Simulation summary

Crystal; Space group; Case; Theory; Surface energy [J/m²]
Ti4O5 (130) surface; I4/m, tetragonal; -; r2SCAN; 1.1
Tc3Fe9Co; P1; (021) surface; r2SCAN; 2.7